TeZr, (110) thin film, roughly 10 angstroms thick by PBEsol -> average DOS within approximately ±0.2 eV of the Fermi level 0.869 states/eV per atom
Fe6Co3PtNi2 (space group P4/mmm) by LDA -> average DOS within approximately ±0.4 eV of the Fermi level 1.186 states/eV per atom, spin polarization ratio near the Fermi energy -38.23 %, largest atomic spin magnetic moment 2.572 μB
ZrNb2C3 (space group Immm), neutral Zr vacancy, 30-atom cell by r2SCAN -> average DOS within approximately ±0.4 eV of the Fermi level 0.266 states/eV per atom
TiPt4S3Se7 (space group P3m1), neutral Se vacancy (site 1 of 7), 45-atom cell by HSE06+D3(BJ) (remark: doubtful: the average over energy may be far from the value at the Fermi level itself, and can even change the other way) -> average DOS within approximately ±0.4 eV of the Fermi level 0.162 states/eV per atom
In5N4P (space group R3m), (11-20) surface, 5.4 Å film by r2SCAN -> CBM depth below vacuum 4.53 eV
O6ReSr2Zn (space group No. 87) by SevenNet-l3i5 (machine-learned potential) -> E_form -2.15 eV per atom
Sb2Se3(010) slab (space group No. 11), 8.0 Å thick film by HSE06 -> CBM depth below vacuum 3.68 eV; vs experiment: Sb2Se3 (Pnma): electron affinity 4.15 eV
AlTl8 (space group No. 12) by HSE06 -> calculated energy gap 0.00 eV
Ra2Na3AgSi2S8 (space group P2) by r2SCAN -> average volume per atom 24.8 Å^3/atom
Co6Ge2Si (space group No. 189), germanium-site arsenic (AsGe), on 1 of 6 sublattice sites by r2SCAN -> length of lattice vector a 6.598 Å, c-axis lattice parameter 2.708 Å, ⟨dNN⟩ (dopant site, 11-fold coordination) 2.500 Å, relative variation of the volume per atom -0.146 %
Al2GaIn4P7 (space group No. 44), phosphorus-site sulfur (SP) (site 3 of 7), on 1 of 14 sublattice sites by optB88-vdW (remark: doubtful: it includes the strain energy of another functional's geometry) -> substitutional energy 0.12 eV
LiLuSTe(11-20) slab (space group No. 156), 12.2 Å thick film by LDA -> VBM depth below vacuum 5.29 eV